Calculated properties

HSE06 run on 3C-carborundum, interstitial platinum diffusion, path: the lowest for long-range travel, charge +2 (remark: a rival form or path lies close; not checked against measurements) finished: lowest principal value of the saddle's elastic dipole less the ground state's orientation average (positive if it expands the crystal) = -33.1 eV, middle principal value of the saddle's elastic dipole less the ground state's orientation average (positive if it expands the crystal) = 0.2 eV, highest principal value of the saddle's elastic dipole less the ground state's orientation average (positive if it expands the crystal) = 12.4 eV
harmonic transition-state theory on optB88-vdW//rev-vdW-DF2 run on the reaction CH3C(CH2)NH2* → CH2C(CH2)NH2* + H* on Ni/Si-terminated NiSi(010) (axes b < a < c) (remark: the same calculation in rev-vdW-DF2 missed its lab check on barriers; a much lower path may exist) finished: log10 of the forward rate constant in s⁻¹ (200 °C) = -1.1, log10 of the forward rate constant in s⁻¹ (300 °C) = 1.5, log10 of the forward rate constant in s⁻¹ (400 °C) = 3.3, log10 of the backward rate constant in s⁻¹ (300 °C, per site at unit coverages) = 2.2, log10 of the reaction probability per collision from the gas (300 °C) = 0.0
rev-vdW-DF2 on r²SCAN+rVV10 geometries run on single P atom interacting with a perfect free-standing monolayer of 1H-WSe2, atom at the site where it lands finished: net spin moment = 1 μB
rev-vdW-DF2 run on reaction Zr(cyclo[C(CH2)CHCHCHCH])* → Zr* + cyclo[C(CH2)CHCHCHCH]* on Al-terminated D023-ZrAl3(110) (remark: this method puts whole depositions too far uphill) finished: reaction energy (each species adsorbed separately) = 1.98 eV
r2SCAN run on an O vacancy near the interface of Al2O3 on In-terminated InP(001), 5.8 Å into the amorphous Al2O3 from interface 1, the upper cation-terminated (001) face of InP against Al2O3, total charge +1, reaction: H in the O vacancy → the vacancy + H on a nearby anion (remark: one path at one site in one model; the products have a lower arrangement; only H's modes are counted; not checked against measurements) finished: zero-point correction to the forward barrier (with hydrogen) = -0.051 eV, zero-point correction to the forward barrier (with deuterium) = -0.036 eV, zero-point correction to the reverse barrier (with hydrogen) = -0.125 eV, zero-point correction to the reverse barrier (with deuterium) = -0.089 eV, zero-point correction to the reaction energy (with hydrogen) = 0.074 eV, zero-point correction to the reaction energy (with deuterium) = 0.052 eV
ωB97M-V/SMD//B3LYP-D4 with 12 explicit outer waters plus a DLPNO-CCSD(T) correction found without them run on the aqueous equilibrium [Pt(C2H3N3)(H2O)3]²⁺ + C2H3N3 ⇌ [Pt(C2H3N3)2(H2O)2]²⁺ + H2O, ligand, in any protonation state: 1,2,4-triazole (remark: the same calculation in ωB97M-V/SMD missed its lab check; the method's mean absolute error on like measurements is 2.3 log units; a structure keeps a stray imaginary mode) finished: log10 of the binding constant at 25 °C = 11.8
r²SCAN with half a core hole run on amorphous indium-zinc oxide (2:1 In:Zn), O atom (neighbours Zn at 1.94 Å (which has 4 O), Zn at 2.05 Å (4 O), In at 2.16 Å (6 O), In at 2.33 Å (6 O)), pristine structure from quench run 1, 1 eV line broadening, absolute energy scale set by the measured peak of ZnO (remark: such values missed their lab check; a learned potential made the glass) finished: onset of the O K-edge absorption (where the cross-section reaches 0.25 Mb) = 531.62 eV, centroid of the O K-edge absorption (over 528 to 548 eV) = 538.30 eV, peak energy of the O K-edge absorption (1st of 3 peaks) = 534.2 eV, peak energy of the O K-edge absorption (2nd of 3 peaks) = 536.8 eV, peak energy of the O K-edge absorption (3rd of 3 peaks) = 541.2 eV
r2SCAN run on gallium monophosphide (GaP) (space group F-43m), shear plane (111), shear direction [-1-12], remaining stresses zero finished: strain energy (at 21% shear strain) = 151.8 meV/atom, strain energy (at 24.5% shear strain) = 206.8 meV/atom, strain energy (at 28% shear strain) = 267.6 meV/atom, strain energy (at 30.2% shear strain) = 307.2 meV/atom, strain energy (at 31.5% shear strain) = 330.5 meV/atom, strain energy (at 33.2% shear strain) = 361.3 meV/atom
optB88-vdW on rev-vdW-DF2 geometries run on bare WC(0001), ending in W, ordered monolayer of the carboxylic acid C9H18O2 (R-COOH → RCOO* + ½ H2, R = octyl) (remark: this kind of calculation missed its lab check; at one density or more, a carboxylate has bent over, and binds through its carbon too) finished: packing density with the lowest energy per molecule (out of 3.9, 4.55 and 5.47) = 5.47 molecules/nm²
HSE06 run on Zn on Hf's site near the interface of amorphous HfO2 on amorphous InGa3Zn2O8, 0.9 Å into the amorphous HfO2 from interface 2, at a site bonded to 6 O (remark: one site in one model; the glass itself may hold the carrier; includes a wider rearrangement of the stack; involves a charge at which the stack's own anions bond to each other; not converged with the cell's size; this method missed its lab check) finished: transition level above valence band of amorphous InGa3Zn2O8 (+2/0) = 0.70 eV, transition level below conduction band of amorphous InGa3Zn2O8 (+2/0) = 2.16 eV, transition level above valence band of amorphous HfO2 (+2/0) = 0.63 eV, transition level below conduction band of amorphous HfO2 (+2/0) = 4.93 eV
DD-PBE0 on HSE06 geometries run on monoclinic ZrO2 (space group P21/c), Ga on Zr's site next to N on O's site, charge -1, spin 1/2, on the O site with 3 Zr at a mean 2.09 Å, about C1 symmetry, nucleus: O with 4 Zr at 2.13 to 2.30 Å, 3.06 Å from the atom with the most spin (remark: this charge is never the stable one) finished: isotropic ¹⁷O hyperfine coupling a = -4.28 MHz, axial ¹⁷O hyperfine coupling b (A∥ = a + 2b) = -2.02 MHz, quadrupole coupling eQVzz/h of ¹⁷O = -0.70 MHz, net spin on the atom (in its Voronoi cell) = 0.012 electrons
HISS run on Si dangling bond (backed by three O) with added SH near the interface of nitrided SiO2 on Si(001), in the amorphous SiO2, 5.9 Å away from interface 1 (remark: one site in one model; the site was built around H, so may be tight; a lower structure may be missing; not checked against measurements) finished: passivation reaction energy (negative if exothermic) exchanging atoms with orthorhombic S8 and H2 molecules (Fermi level at mid-gap of Si) = -1.14 eV, passivation reaction energy (negative if exothermic) from H2S, releasing 1/2 H2 (Fermi level at mid-gap of Si) = -0.64 eV
r²SCAN+rVV10 run on short-circuited HfN(111)/Ga0.67Sc0.33N(0001)/HfN(111) capacitor with a wurtzite film and Hf-terminated electrodes, 8 cation planes thick, ordered alloy with zigzag chains of the rarer cation, rock-salt HfN strained to fit the film, single domain, at the interface that the polarization points toward (remark: not checked against measurements; an interface reacted) finished: distance from the film's outermost cations to the electrode's first plane = 2.94 Å, buckling of the electrode's first plane = 0.03 Å, Bader charge of the nearer half of the electrode = 14.20 e/nm², mean Bader charge of the film's outermost N = -1.75 e, greatest height of the film's N beyond its outermost cations = 2.00 Å
PBEsol run on isolated Y adatom on Pd(111) finished: distance to the nearest Pd atom (at its lowest site) = 2.53 Å, height above the clean surface's outermost atom (at its lowest site) = 1.91 Å, Bader charge (at its lowest site) = 1.47 e, magnitude of its Hirshfeld spin moment (at its lowest site) = 0.00 μB, energy in the hcp hollow less that in the fcc hollow = -0.087 eV
LAK on r²SCAN geometries run on amorphous In-Ga-Zn oxide (In:Ga:Zn = 2:1:3), Zn atom (with a share of the trapped electrons; neighbours O at 2.00, 2.06 and 2.16 Å; nearest metal Ga at 2.45 Å; 2.4 Å from the defect) at an O vacancy holding one H (charge -1; as H on metal; the missing O was bonded to 2 In and 2 Zn; nearest metals In at 2.2 Å, In at 2.3 Å, Zn at 2.4 Å, Ga at 2.9 Å and Zn at 3.0 Å) (remark: such values missed their lab check; a learned potential made the glass; it may ionize in a larger cell; metals trap two of the electrons, and in HSE06 such forms are almost never as stable as charge +1) finished: quadrupole coupling C_Q of ⁶⁷Zn = -19.9 MHz, field-gradient asymmetry η = 0.58
r²SCAN with semicore states run on amorphous indium-zinc oxide (1:3 In:Zn), O atom (bonded to 4 Zn at 1.93 to 1.99 Å), sample 6, generated by quenching, no defect introduced (remark: such values missed their lab check; a learned potential made the glass) finished: quadrupole coupling C_Q of ¹⁷O = -1.67 MHz
HSE06 run on disilicon dinitride oxide (Si2N2O) (space group Cmc2_1), N_O-B_Si, charge +1, spin 1/2, about C1 symmetry, nucleus: B with 3 N at 1.47 to 1.48 Å, part of the defect, 3.42 Å from the atom with the most spin (remark: in a test radical the isotropic part was over 25% off the all-electron value) finished: isotropic ¹¹B hyperfine coupling a = -0.02 MHz, axial ¹¹B hyperfine coupling b (A∥ = a + 2b) = 0.53 MHz
one-shot HSE06 on r²SCAN+rVV10 orbitals and geometries run on free-standing (011) slab of polar orthorhombic (Pca21) Hf0.5Zr0.5O2 with 8 cation layers, polar axis along c, alternating Hf and Zr planes, clean surfaces (remark: not checked against measurements) finished: energy of the crystal that it was cut from relative to the bulk monoclinic (P21/c) phase = 66.1 meV per cation
r²SCAN+rVV10 run on bare Al(111), O atom (in C11H10Co2O5; bonded to C; one of 5 alike) of the adsorbed product of the step CCTBA → CO* + C11H10Co2O5* (CCTBA dissociates at its Co-C bond), coverage 0.91 per nm² (remark: the product may have lower forms) finished: bond length O-C = 1.15 Å, height above the adsorbate-free surface's top heavy atom = 2.8 Å
r²SCAN on HSE06 geometries run on wurtzite ZnO (space group P63mc), Tc on Zn's site, charge +2, spin 1/2, about Cs symmetry, nucleus: Zn with 4 O at 1.92 to 2.10 Å, 3.04 Å from the atom with the most spin, mean of 2 alike (remark: the ground state is unsure; the isotropic part lacks core polarization) finished: isotropic ⁶⁷Zn hyperfine coupling a = 4.45 MHz, axial ⁶⁷Zn hyperfine coupling b (A∥ = a + 2b) = 0.25 MHz
rev-vdW-DF2 run on HI on Si-terminated NbSi2(10-12) with 7.8 F atoms per nm² preadsorbed, periodic surface cell of 1.53 square nanometres (remark: the surface itself rearranges; the layer rearranges into a lower form than its reference) finished: net Bader charge on the adsorbate = 0.18 e, work function change on adsorption = -0.37 eV, highest harmonic wavenumber of the adsorbate = 2151 cm-1
RPBE//rev-vdW-DF2 run on reaction Ni(iPr-amd)2* → Ni(CH3CH(CH3)NC(CH3)NC(CH3)CH3)(iPr-amd)* + H* on Al/Ni-terminated NiAl(110) precovered with 8.5 H per nm², 1.64 nm² cell, iPr-amd: N,N'-diisopropylacetamidinate (remark: the barrier may be far too high, as the path may not begin at the reactant's lowest pose; the surface itself rearranges; the reactant is unbound in this method, so this means little) finished: activation barrier from the adsorbed reactant = 0.47 eV
harmonic transition-state theory on r²SCAN+rVV10//rev-vdW-DF2 run on reaction HfCp2(NH)Cl* → HfCp2(NH)* + Cl* on Hf/N-terminated HfN(100) (remark: the same calculation in rev-vdW-DF2 missed its lab check on barriers) finished: log10 of the forward rate constant in s⁻¹ (200 °C) = 11.0, log10 of the forward rate constant in s⁻¹ (300 °C) = 11.3, log10 of the forward rate constant in s⁻¹ (400 °C) = 11.4
harmonic transition-state theory on optB88-vdW//rev-vdW-DF2 run on the reaction Rh(hfac)(CO)2* → Rh(CF3C(O)CC(CF3)O)(CO)2* + H* on Rh(111) precovered with 4.5 C2H5 per nm², 1.57 nm² cell, hfac: hexafluoroacetylacetonate (remark: the same calculation in rev-vdW-DF2 missed its lab check on clean surfaces' barriers; the barrier may be too high, as the path starts above the reactants' lowest state; may be too fast, as any rise to the separated fragments isn't counted) finished: log10 of the forward rate constant in s⁻¹ (200 °C) = -4.0, log10 of the forward rate constant in s⁻¹ (300 °C) = -1.2, log10 of the forward rate constant in s⁻¹ (400 °C) = 0.8, log10 of the reaction probability per collision from the gas (300 °C, if the layer doesn't block it) = -0.1